* P-4m2 Si₃Ge with 7.5×10²⁰ Be atoms/cm³ occupying 2.08% of the Si positions, ordered-alloy crystal, periodically repeated neutral dopant, C2v site next to 2 Si and 2 Ge, fixed undoped r2SCAN cell: DFT (r2SCAN) (remark: not checked against measurements; another form is close in energy, and other methods may prefer it) mean radius R_1 of the first coordination shell of Be 2.251 Å, shortest distance from Be to an atom in its first coordination shell 2.238 Å, maximum nearest-neighbour distance of Be 2.264 Å, Be off-centering distance 0.02 Å, mean NN distance d_NN of the replaced atom (undoped host) 2.379 Å, average relative change in lattice parameter for an unconstrained cell -0.179 %